PBE0-D4//rev-vdW-DF2 predicts that solid Fe(C14H15)(C5Me5) (C14H15 has SMILES Cc1c2c(c(C)[c-]3cccc13)CCC2) (molecular crystal, space group P-1, 2 formula units per primitive cell) (remark: the same calculation in rev-vdW-DF2 missed its lab check on differences between like compounds) has an E_sub (no ZPE or thermal corrections) of 116.0 kJ/mol, a solid-to-gas enthalpy change at 298 K of 111.4 kJ/mol and a static sublimation energy (D4 dispersion term only) of 135.9 kJ/mol. r2SCAN ΔSCF on r2SCAN+rVV10 geometries gives a surface Ni atom (bonded to 5 Si, and to B of the adsorbate; 0.1 Å below the adsorbate-free surface's top heavy atom) beside intact adsorbed BH3 on bare (010) surface of NiSi (space group Pnma, b < a and b < c) (coverage 0.89 per nm²) (remark: its lab check passed, but had no case like this; the thin slab distorts; the surface is metastable, as it has a lower form; its calibration, in a metal, may not carry over) a Ni 2p3/2 core-level binding energy (CLBE, Fermi-level reference, aligned to one measured peak) of 853.12 eV. r2SCAN+rVV10//rev-vdW-DF2 predicts that the reaction Al(C2H5)* → Al* + C2H5* on Al/Cu-terminated θ-CuAl2(101) (remark: this method puts whole depositions too far uphill) has a ΔE_r (each adsorbed species calculated separately) of -0.01 eV. HSE06 ΔSCF on r2SCAN+rVV10 geometries gives a surface Hf atom (bonded to 6 O and H, and to C of the adsorbate; 1.6 Å below the adsorbate-free surface's top heavy atom) beside intact adsorbed HfCp2Me2 on hydroxylated (-111) surface of monoclinic HfO2 with 2.3 terminal and 2.3 bridging OH groups per nm² (coverage 0.76 per nm²) (remark: its lab check passed, but had no case like this; its calibration, in a metal, may not carry over; less sure for a transition metal in a compound) a Hf 4f7/2 BE (vs. E_vac of the adsorbate-free surface, one-point calibration to experiment) of 21.51 eV. TASK on r2SCAN+rVV10 geometries predicts that 2H-MoTe2 (P63/mmc) with I on 2.08% of the Te sites (5.4×10²⁰ cm⁻³) (bulk layered crystal, periodic array of neutral dopants, at the undoped r2SCAN+rVV10 lattice, no spin-orbit coupling) (remark: not checked against measurements; the sampled k-points may miss some valleys) has an E_F − E_C (undoped host with the same number of electrons in jellium) of 0.074 eV. r2SCAN+rVV10 predicts that the reaction O(surface) + Br2(g) → 2 Br(surface) + 1/2 O2(g) on originally adsorbate-free amorphous Al2O3 following oxygen-to-bromine exchange (2.7 O removed per nm², 2 Br added per O removed) (1.11 nm² cell) (remark: not checked against measurements; a rebuilt layer, which a real surface needn't reach; one patch of a glass that a learned potential made) has an average ΔE of reaction over the coverage range from zero to the present coverage of -0.01 eV. r2SCAN+rVV10//rev-vdW-DF2 gives the reaction Ti(CH3)2Cp2* + H* → Ti(CH3)2(Cp)* + CpH* on N/Ti-terminated TiN(100) (remark: this method puts whole depositions too far uphill) a ΔE_r (each adsorbed species calculated separately) of -0.81 eV. r2SCAN ΔSCF on r2SCAN+rVV10 geometries gives a C atom (in CH2In; bonded to 2 H and In) of the adsorbed product of the step O-InMe2* → O-In(CH2)* + CH4 (earlier: InMe3 binds at O-H and loses Me as CH4) on α-cristobalite SiO2(101) with 4.9 single silanols per nm² (coverage 0.61 per nm²) (remark: not checked against measurements; the product may have lower forms) a chemical shift ΔE_b of the C 1s core level relative to C with 3 H and one In as bonded neighbours in an isolated In(CH3)3 molecule of -0.98 eV, an initial state contribution to the C 1s XPS shift relative to C bonded to 3 H and In in InMe3 vapour of 0.55 eV and a screening contribution to the C 1s binding-energy shift relative to C bonded to 3 H and In in trimethylindium vapour of -1.53 eV. PBEsol ΔSCF on r2SCAN+rVV10 geometries gives a surface N atom (bonded to 3 H and Si; donating 2 H bonds to N, donating an H bond to O; level with the adsorbate-free surface's top heavy atom) beside reacted acetylacetone (enol) (split into C5H7O2 (with no bond to the surface) and H (on N)) on β-Si3N4 (10-10) facet functionalized with NH2 at 4.5/nm² and NH at 4.5/nm² (coverage 0.76 per nm²) (remark: its lab check passed, but had no case like this; other products may be lower) a N 1s BE (vs. E_vac of the adsorbate-free surface, one-point calibration to experiment) of 404.14 eV and a N 1s relative binding energy (substrate line set to zero) of 2.67 eV. HSE06 on r2SCAN geometries gives an In atom (bonded to 6 O; 3.46 Å from the defect) at interstitial H (charge -1; as H on metal; nearest metals Ga at 1.5 Å, Ga at 2.2 Å, Ga at 2.6 Å, Ga at 3.2 Å and Ga at 3.3 Å) in amorphous ternary oxide containing indium and gallium in a mole ratio of 1 to 5 (remark: such values missed their lab check, which had only other elements; a learned potential made the glass; usually not the lowest form at this charge) a quadrupole coupling constant C_Q of ¹¹⁵In of 251 MHz. transition-state theory on r2SCAN+rVV10 with PBEsol's prefactor predicts that an isolated Pd adatom at the B-type step (triangular microfacet) on Ru(0001) (remark: this method missed its lab check on barriers; the slab's magnetism may be an artefact) has a per-path rate constant for hopping along the foot of the step at 25 °C of 5900 s⁻¹, a per-path rate constant for hopping along the foot of the step at 100 °C of 290000 s⁻¹, a per-path rate constant for hopping along the foot of the step at 250 °C of 2.4e+07 s⁻¹ and a per-path rate constant for hopping along the foot of the step at 400 °C of 2.8e+08 s⁻¹. harmonic transition-state theory on rev-vdW-DF2 predicts that the reaction Al(CH3)2Cl* → Al(CH3)2* + Cl* on Al-terminated Al3Ta(110) precovered with 17.9 Ta per nm² (1.4 nm² cell) (remark: this method missed its lab check on clean surfaces' barriers; no saddle was found on the path; may be too fast, as any rise to the separated fragments isn't counted) has a log10 of the reaction probability per gas-surface collision at 300 °C of 0.0. RPBE//rev-vdW-DF2 predicts that the surface reaction MoI* + H* → Mo* + HI* on the Si-terminated Mo5Si3(110) surface (remark: the path's real top is probably higher; only an estimate, as no saddle converged; the top lies below the separated reactants or products) has a reaction barrier referenced to the separately adsorbed reactants of 2.44 eV. r2SCAN+rVV10//rev-vdW-DF2 gives dissociation of adsorbed NbCl5 into NbCl4* and Cl* on Si-terminated NbSi2(10-12) bearing 3.3 N(CH3)2 per nm² (1.53 nm² cell) (remark: the same calculation in rev-vdW-DF2 missed its lab check on clean surfaces' barriers; the saddle has no imaginary mode on a rigid slab; the surface itself rearranges; the layer rearranges into a higher form than its reference, and a lower one may exist; the search may have missed a lower arrangement of the layer) an E_TS − E(gas-phase reactant) of -1.50 eV and a TS energy shift, covered minus clean surface, gas-referenced of 1.07 eV. r2SCAN predicts that an O atom (bonded to 3 In; 2.53 Å from the defect) at an O vacancy (charge +2; the missing O was bonded to 4 In; nearest metals In at 2.5 Å, In at 2.5 Å, In at 2.5 Å, In at 2.7 Å and In at 3.5 Å) in In2O3 in the amorphous phase (remark: not checked against measurements; a learned potential made the glass; without the cell's charged background, about 0.2 eV higher per unit of positive charge; with the core hole its sign may differ) has an initial-state O 1s core-level shift (CLS) from the mean O binding energy in the defect-free film of 0.01 eV and an initial-state contribution to the O 1s binding energy shift, referenced to the same atom with no defect present of 0.47 eV. HSE06 on r2SCAN geometries predicts that an In atom (bonded to 6 O; 3.42 Å from the defect) at an O vacancy holding two H (charge 0; as two H on metals; the missing O was bonded to 3 In and 1 Ga; nearest metals Ga at 2.1 Å, In at 2.2 Å, In at 2.2 Å, In at 2.3 Å and In at 3.6 Å) in amorphous In-Ga oxide (In:Ga = 3:1) (remark: such values missed their lab check, which had only other elements; a learned potential made the glass) has a quadrupole coupling constant C_Q of ¹¹⁵In of 270 MHz. RPBE on rescaled r2SCAN geometries gives a freestanding 0.72-nm-thick (110)-oriented thin film of ScAl (Pm-3m) (3 atomic layers, 300 K, current along [001]) (remark: not checked against measurements) a ballistic conductance per unit width at E − E_F = -0.2 eV of 6.04 G₀/nm, a ballistic conductance per unit width at E − E_F = -0.1 eV of 6.24 G₀/nm, a ballistic conductance per unit width at E − E_F = +0.1 eV of 5.39 G₀/nm and a ballistic conductance per unit width at E − E_F = +0.2 eV of 4.15 G₀/nm. HSE06 ΔSCF on r2SCAN geometries predicts that a Ga atom (neighbours O at 1.84, 1.84, 1.89, 2.00 and 2.11 Å; nearest metal Ga at 2.96 Å) in Ga2O3 in the amorphous phase (defect-free, quenched sample 7) (remark: not checked against measurements; a learned potential made the glass) has a gallium 2p core-level binding energy minus its mean value in the film without defects of 0.07 eV. r2SCAN predicts that Ag interstitial in a-HfSiO4 (charge -1, mean over cells' lowest sites) (remark: a learned potential made the glass) has a Bader charge of Ag of -0.18 e and a net spin moment of 0.0 Bohr magnetons. CCSD(T)//ωB97X-D3(BJ) gives the gas-phase dissociative ionization e⁻ + CrO2H(OiPr) → Cr(O)H(OiPr) + O⁺ + 2 e⁻ (remark: not checked against measurements; some of this molecule's thresholds have a large triples correction) a thermodynamic energy threshold E_thr at 0 K of 18.76 eV. HISS + one-dimensional multiphonon theory with HSE06 coupling predicts that a nearest-neighbor Li_Zn–N_O pair in IGZO (P2/m) (with its cations ordered, on the O site with 2 Ga + 2 Zn neighbours at a mean 2.03 Å, net spin 1 μB at charge -1 and 0 μB at charge -2) (remark: the pair isn't bound at some charges; depends on where the coupling is taken; such values missed their lab check badly, and real capture can be far faster) has an electron trapping cross-section at 300 K, direct multiphonon mechanism, trap charge -1 before capture of 1.9e-20 cm². PBE0-D3(BJ)/SMD//B3LYP-D4 gives the aqueous SiF3-OSiH3 + F⁻ reaction (Si–O cleavage, SiO2 cluster model) (2 further explicit waters, etchant at 1 mol/L, associative path) (remark: this method missed its lab check) an activation free energy at 25 °C (largest rise from the reactants or any earlier minimum) of 46.6 kJ/mol and a log10 of the Eyring rate constant per bond (s⁻¹) at 25 °C and 1 M etchant of 4.6. r2SCAN predicts that the Cu_Al defect in rhombohedral perovskite lanthanum aluminate (charge +2) (remark: such values missed their lab check, which had only other elements; the ground state's spin is unsure) has an initial-state La 3d core-level binding-energy shift relative to the perfect crystal, averaged over 8 atoms 3.3 Å from the defect center of 0.17 eV, an initial-state Al 2p BE shift vs. pristine bulk (one atom, 3.8 Å from defect center) of 0.32 eV and an initial-state Al 2p BE shift vs. pristine bulk (one atom, 3.9 Å from defect center) of 0.32 eV. r2SCAN on HSE06 geometries predicts that a nearest-neighbor Y_Zr–H_i pair in monoclinic zirconia (charge +1, spin 1/2, about C1 symmetry, nucleus: Zr with 7 O at 2.08 to 2.19 Å, 2.08 Å from the atom with the most spin) (remark: a lower, rearranged state exists) has an e²qQ/h (⁹¹Zr) of -32.6 MHz and a Voronoi atomic spin population ρ of -0.019 electrons.